First-principles data

InGaZnO₄ (amorphous, low density, 5.24 g/cm³), O atom (bonded to 1 In, 1 Ga and 2 Zn; 3.61 Å from the defect) at interstitial H (charge +1; as a hydroxyl; nearest metals Ga at 2.5 Å, Zn at 2.7 Å, In at 2.9 Å, Ga at 3.0 Å and In at 3.0 Å) by DFT (r2SCAN) (remark: not checked against measurements; a learned potential made the glass; without the cell's charged background, about 0.2 eV higher per unit of positive charge; with the core hole its sign may differ) → initial-state oxygen 1s core-electron binding energy minus its mean value in the film without defects 0.52 eV, defect-induced initial-state shift in the O 1s binding energy of the same atom 0.11 eV